Computed values

ZnIn2SnP4 (space group I-42m), (101) surface, ending in half a plane of Zn over P, from the bulk band edges | r²SCAN | ionization potential: 5.31 eV